First-principles data

Task: estimate the HSE06@PBE result for ordered In0.5Al0.5GaO3 (R3).
Answer: computed band gap 3.94 eV

Q: What does HSEsol give for VNbO5 (P2/m)?
A: The computed band gap is 2.23 eV.

Task: estimate the DFT-PBEsol result for the Ga2InPAs2 (11-20) surface (P3m1) (8.1 Å thick film).
Answer: computed band gap 1.07 eV

Q: What does HSE06@PBE give for Mo3WSe2Te6 (Pmm2)?
A: The computed band gap is 1.07 eV.

Q: What does DFT-PBEsol give for InAlO3 (Cm)?
A: The computed band gap is 1.74 eV.

Task: estimate the HSE06@PBE result for ordered In0.5Ga0.5S (Pmn2_1).
Answer: computed band gap 2.08 eV

Task: estimate the SCAN result for Au4As5P (Cm).
Answer: computed band gap 0.00 eV

Q: What does DFT-PBEsol give for the Y2GdN3 (11-20) surface (P-3m1) (6.9 Å thick film)?
A: The computed band gap is 0.68 eV.